DFT results

According to DFT (r2SCAN), AuBi₂NdO₄ [#123] has a ΔHf of -1.78 eV atom⁻¹.
At the DFT (r2SCAN) level, Mg₃Y₅H₆ [#99] shows a net magnetic moment μ of 0.02 μB per atom.
According to DFT (r2SCAN), CuPbF₆ [#2] has a theoretical density of 5.80 g/cc, a formation energy ΔEcp relative to the most competing phases of -17 meV per atom and a crystal binding energy relative to isolated atoms of 3.49 eV atom⁻¹.
At the DFT (r2SCAN) level, LuCo4Cd [F-43m] shows a volume per atom of 14.2 Å³ per atom.
At the DFT-PBE level, ReVSc [#74] shows a volume per atom of 16.9 Å³ per atom.
At the r2SCAN+U+rVV10 level, CrLiRb₂F₅ [#139] shows a volume per atom of 14.9 Å³ per atom.
According to DFT-PBE, LiBa2AlSi2 [P-4m2] has a ΔHf of -0.39 eV atom⁻¹.
According to r2SCAN+U, Tc₂MnSr₃O₈ [#26] has a volume per atom of 13.4 Å³ per atom.
At the DFT (r2SCAN) level, TaMnCo2B6 [Amm2] shows an elastic shear modulus of 178 GPa and a modulus of elasticity of 434 GPa.
At the hybrid DFT (HSE06) level, ScLaN₂ [#129] shows a ΔHf of -1.55 eV atom⁻¹.
According to HSEsol, TaRbS₃ [#186] has a calculated minimum direct band gap of 0.82 eV and a theoretical density of 4.65 g/cc.
According to r2SCAN+rVV10, Pb₂₅O₄₂ [#8] (without spin polarization) has a volume per atom of 16.8 Å³ per atom.
At the hybrid DFT (HSE06) level, LiGeBO₃ [#2] shows a calculated minimum direct band gap of 4.56 eV and a theoretical density of 3.01 g/cc.
Experimentally, OsP2 (Pnnm) has a density of 9.531 g/cm³ (loellingite, 298 K). At the DFT (r2SCAN) level, marcasite-type osmium diphosphide shows a theoretical density of 9.44 g/cc, a formation energy ΔEcp relative to the most competing phases of -129 meV per atom and a crystal binding energy relative to isolated atoms of 5.57 eV atom⁻¹.
According to DFT (r2SCAN), Rb3GdO3 [P213] has a calculated bandgap of 2.95 eV.
According to DFT (r2SCAN), LiBePO4 [P21/c] has a ΔHf of -2.69 eV atom⁻¹.
According to DFT (r2SCAN), RbRuI3 [P63/mmc] has a theoretical density of 5.12 g/cc, a formation energy ΔEcp relative to the most competing phases of 110 meV per atom and a crystal binding energy relative to isolated atoms of 2.83 eV atom⁻¹.
According to DFT (r2SCAN), CrTiB [#189] has a net magnetic moment μ of 0.49 μB per atom.
According to DFT (r2SCAN), K₂VO₈P₂ [#100] has a theoretical density of 2.85 g/cc and a crystal binding energy relative to isolated atoms of 5.29 eV atom⁻¹.
At the DFT-PBE level, MnNiPtCu [Pmmm] shows a ΔHf of -0.19 eV atom⁻¹.
At the DFT-PBE level, AlPt₂La [#166] shows a volume per atom of 19.3 Å³ per atom.
At the DFT-PBE level, CaLiSb [#62] shows a volume per atom of 24.7 Å³ per atom.
According to DFT (r2SCAN), CuLaO₃ [#221] has a site magnetic moment (max.) of 0.67 μB, a magnetization of 0.00 T and a magnetic energy difference ΔE = E_other − EFM (lowest-energy other order) of -52 meV per magnetic atom.
Measurements on Cs2Te (Pnma) find a density of 4.3 g/cm³ (pycnometric). At the DFT-PBE level, dicesium telluride [#136] (without spin polarization) shows a theoretical density of 2.94 g/cc and a crystal binding energy relative to isolated atoms of 2.23 eV atom⁻¹.
According to r2SCAN+U, FeLi₂RbF₆ [#148] has a volume per atom of 14.8 Å³ per atom.
At the r2SCAN+U level, Cr₆CsO₁₂ [#87] shows a ΔHf of -2.14 eV atom⁻¹.
According to DFT-PBE, CoWB [#62] has a net magnetic moment μ of 0.00 μB per atom.
According to DFT-PBEsol, ZnBaSi [#187] has a ΔHf of -0.40 eV atom⁻¹.
At the DFT (r2SCAN) level, Sc₂Mg₃Si₃O₁₂ [#122] shows a net magnetic moment μ of 0.00 μB per atom.
At the DFT (r2SCAN) level, ZnMnNaAs₂ [#119] shows a theoretical density of 4.62 g/cc, a formation energy ΔEcp relative to the most competing phases of 60 meV per atom, a crystal binding energy relative to isolated atoms of 2.75 eV atom⁻¹ and a D(EF) of 0.21 per eV per atom.
At the DFT (r2SCAN) level, PaCo2Si2 [I4/mmm] shows a theoretical density of 9.15 g/cc, a crystal binding energy relative to isolated atoms of 5.75 eV atom⁻¹ and a D(EF) of 0.489 per eV per atom.
Experimentally, LaI3 (orthorhombic, Cmcm) has a density of 5.6 g/cm³ (298 K). At the HSE06+D3 level, lanthanum(III) iodide [#194] shows a calculated minimum direct band gap of 2.40 eV, a theoretical density of 4.58 g/cc and a formation energy ΔEcp relative to the most competing phases of 177 meV per atom.